Calculated properties

r2SCAN run on Ba4PI2Br3 in Cm, monoclinic (remark: doubtful: the cell and its end members may not have kept one structure) finished: energy of mixing from Ba4PI5 and Ba4PBr5 in the C2/m structure = 10.99 meV/atom
r2SCAN run on Ba4PIBr4 in Cm (remark: doubtful: the cell and its end members may not have kept one structure) finished: energy of mixing from Ba4PI5 and Ba4PBr5 in the C2/m structure = 5.222 meV/atom